{"formula": "CaHf2O6Sr", "sg": "Imm2", "case": "neutral oxygen self-interstitial (O(i)), relative to the pure elements, supercell of 30 atoms", "xc": "SevenNet-0 (machine-learned potential)", "defect formation energy [eV]": 0.95}
{"formula": "BNaO4Ti(100) surface", "sg": "I-4", "case": "7.4 Å thick film", "xc": "HISS", "remark": "doubtful: it includes the strain energy of another functional's geometry", "γ_surf [J/m^2]": 2.01}
{"formula": "AlAs2B7P6", "sg": "P3m1", "case": "neutral missing phosphorus atom (V(P)) (site 3 of 6), 48 atoms per supercell", "xc": "HSE", "DOS near EF (about ±0.4 eV) [states/eV per atom]": 0.145}
{"formula": "Nb5Te4", "sg": "I4/m", "case": "(110) surface, 14.5 Å film", "xc": "SOGGA", "workfunction [eV]": 3.78}
{"formula": "Pt7AlGe2", "sg": "I4/mmm", "xc": "DFT-LDA", "remark": "doubtful: it includes the strain energy of another functional's geometry", "formation energy from the elements [eV atom⁻¹]": -0.46}
{"formula": "Cu2Ga3Sc3", "sg": "Cmcm", "case": "tin-for-gallium substitution (Sn(Ga)) (10-fold site), 1 in every 18 substituted", "xc": "DFT-LDA", "remark": "doubtful: it includes the strain energy of another functional's geometry", "ΔE_sub [eV]": 0.30}
{"formula": "HfTiAl2", "sg": "P4/mmm", "case": "Zr substituting for Hf, 1 in 8", "xc": "GGA-PBEsol", "DOS near EF (about ±0.4 eV) [states/eV per atom]": 0.803}
{"formula": "MgS2SeZn2(100) surface", "sg": "Imm2", "case": "9.7 Å thick film", "xc": "HSE", "average nearest-neighbour interatomic distance [Å]": 2.354, "z_max − z_min of the slab's atomic positions [Å]": 8.399, "shortest interatomic distance [Å]": 2.282}